Q: What does transition-state theory on r2SCAN-D4//PBE0-D3(BJ) give for the gas-phase reaction Sc(iPr)3 → ScH(iPr)2 + propene (remark: not checked against measurements; the saddle lies below the separated products)?
A: The log10 of the high-pressure rate constant in s⁻¹ (200 °C) is 5.5, the log10 of the high-pressure rate constant in s⁻¹ (300 °C) is 6.8 and the log10 of the high-pressure rate constant in s⁻¹ (400 °C) is 7.7.

Q: What does transition-state theory on ωB97M-V//PBE0-D3(BJ) give for the gas-phase reaction Se(OtBu)2 → Se(OH)(OtBu) + Me2C=CH2 (remark: not checked against measurements)?
A: The log10 of the high-pressure rate constant in s⁻¹ (200 °C) is -10.6, the log10 of the high-pressure rate constant in s⁻¹ (300 °C) is -6.3 and the log10 of the high-pressure rate constant in s⁻¹ (400 °C) is -3.2.

Task: estimate the transition-state theory on CCSD(T)//PBE0-D3(BJ) result for the gas-phase reaction Se(nPr)2 → SeH(nPr) + propene (remark: not checked against measurements).
Answer: log10 of the high-pressure rate constant in s⁻¹ (200 °C) -16.8, log10 of the high-pressure rate constant in s⁻¹ (300 °C) -11.4 and log10 of the high-pressure rate constant in s⁻¹ (400 °C) -7.6

Q: What does transition-state theory on CCSD(T)//PBE0-D3(BJ) give for the gas-phase reaction Al(OtBu)3 → Al(OH)(OtBu)2 + Me2C=CH2 (remark: not checked against measurements)?
A: The log10 of the high-pressure rate constant in s⁻¹ (200 °C) is -14.5, the log10 of the high-pressure rate constant in s⁻¹ (300 °C) is -9.4 and the log10 of the high-pressure rate constant in s⁻¹ (400 °C) is -5.9.

Q: What does transition-state theory on ωB97M-V//PBE0-D3(BJ) give for the gas-phase reaction Hf(OiPr)4 → Hf(OH)(OiPr)3 + propene (remark: not checked against measurements)?
A: The log10 of the high-pressure rate constant in s⁻¹ (200 °C) is -16.1, the log10 of the high-pressure rate constant in s⁻¹ (300 °C) is -10.8 and the log10 of the high-pressure rate constant in s⁻¹ (400 °C) is -7.1.

Q: What does transition-state theory on CCSD(T)//PBE0-D3(BJ) give for the gas-phase reaction Cd(OMe)2 → CdH(OMe) + HCHO (remark: not checked against measurements)?
A: The log10 of the high-pressure rate constant in s⁻¹ (200 °C) is -3.9, the log10 of the high-pressure rate constant in s⁻¹ (300 °C) is -0.9 and the log10 of the high-pressure rate constant in s⁻¹ (400 °C) is 1.2.

Task: estimate the transition-state theory on ωB97M(2)//PBE0-D3(BJ) result for the gas-phase reaction SiCl3(NHEt) → SiCl3(NH2) + C2H4 (remark: not checked against measurements).
Answer: log10 of the high-pressure rate constant in s⁻¹ (200 °C) -21.4, log10 of the high-pressure rate constant in s⁻¹ (300 °C) -15.3 and log10 of the high-pressure rate constant in s⁻¹ (400 °C) -11.0

Task: estimate the transition-state theory on PBE0-D3(BJ) result for the gas-phase reaction SiH3(OEt) → SiH2 + EtOH (remark: not checked against measurements; the saddle lies below the separated products).
Answer: log10 of the high-pressure rate constant in s⁻¹ (200 °C) -20.2, log10 of the high-pressure rate constant in s⁻¹ (300 °C) -14.3 and log10 of the high-pressure rate constant in s⁻¹ (400 °C) -10.1

Task: estimate the transition-state theory on CCSD(T)//PBE0-D3(BJ) result for the gas-phase reaction SiH3(NHtBu) → SiH3(NH2) + Me2C=CH2 (remark: not checked against measurements).
Answer: log10 of the high-pressure rate constant in s⁻¹ (200 °C) -19.4, log10 of the high-pressure rate constant in s⁻¹ (300 °C) -13.6 and log10 of the high-pressure rate constant in s⁻¹ (400 °C) -9.5

Task: estimate the transition-state theory on ωB97M-V//PBE0-D3(BJ) result for the gas-phase reaction Si(tBu)F3 → SiHF3 + Me2C=CH2 (remark: not checked against measurements).
Answer: log10 of the high-pressure rate constant in s⁻¹ (200 °C) -24.7, log10 of the high-pressure rate constant in s⁻¹ (300 °C) -18.1 and log10 of the high-pressure rate constant in s⁻¹ (400 °C) -13.4

Task: estimate the transition-state theory on ωB97M(2)//PBE0-D3(BJ) result for the gas-phase reaction TeEt2 → TeHEt + C2H4 (remark: not checked against measurements).
Answer: log10 of the high-pressure rate constant in s⁻¹ (200 °C) -14.6, log10 of the high-pressure rate constant in s⁻¹ (300 °C) -9.6 and log10 of the high-pressure rate constant in s⁻¹ (400 °C) -6.1

Q: What does transition-state theory on ωB97M(2)//PBE0-D3(BJ) give for the gas-phase reaction Ag(NEtMe) → Ag(NHMe) + C2H4 (remark: not checked against measurements; the program warned about an electronic state)?
A: The log10 of the high-pressure rate constant in s⁻¹ (200 °C) is -11.1, the log10 of the high-pressure rate constant in s⁻¹ (300 °C) is -6.8 and the log10 of the high-pressure rate constant in s⁻¹ (400 °C) is -3.8.

Task: estimate the transition-state theory on PBE0-D3(BJ)//ωB97M-V result for the gas-phase reaction BiH2I → BiH + HI (remark: not checked against measurements; the products need a change of spin).
Answer: log10 of the high-pressure rate constant in s⁻¹ (200 °C) -0.3, log10 of the high-pressure rate constant in s⁻¹ (300 °C) 2.2 and log10 of the high-pressure rate constant in s⁻¹ (400 °C) 4.0

Q: What does transition-state theory on ωB97M(2)//PBE0-D3(BJ) give for the gas-phase reaction BCl2(OiPr) → BCl2(OH) + propene (remark: not checked against measurements)?
A: The log10 of the high-pressure rate constant in s⁻¹ (200 °C) is -12.1, the log10 of the high-pressure rate constant in s⁻¹ (300 °C) is -7.6 and the log10 of the high-pressure rate constant in s⁻¹ (400 °C) is -4.4.

Task: estimate the transition-state theory on r2SCAN-D4//PBE0-D3(BJ) result for the gas-phase reaction Y(NMe2)3 → YH(NMe2)2 + MeN=CH2 (remark: not checked against measurements; the saddle lies below the separated products).
Answer: log10 of the high-pressure rate constant in s⁻¹ (200 °C) -2.3, log10 of the high-pressure rate constant in s⁻¹ (300 °C) 1.4 and log10 of the high-pressure rate constant in s⁻¹ (400 °C) 4.0

Q: What does transition-state theory on ωB97M-V//PBE0-D3(BJ) give for the gas-phase reaction GaMe2(NHiPr) → GaMe2(NH2) + propene (remark: not checked against measurements)?
A: The log10 of the high-pressure rate constant in s⁻¹ (200 °C) is -19.5, the log10 of the high-pressure rate constant in s⁻¹ (300 °C) is -13.7 and the log10 of the high-pressure rate constant in s⁻¹ (400 °C) is -9.6.